Computed values

crystal, symmetry, method, result
Gd4RhCd, F-43m, r2SCAN, logarithmic derivative of the magnetic moment with respect to volume 0.09; bulk modulus (K) 57.8 GPa
Nb2Mo4Ge3C3, C2/c, r2SCAN, minimum molybdenum–carbon bond distance d_min 2.14 Å; minimum niobium–carbon bond distance d_min 2.18 Å; minimum molybdenum–germanium bond distance d_min 2.68 Å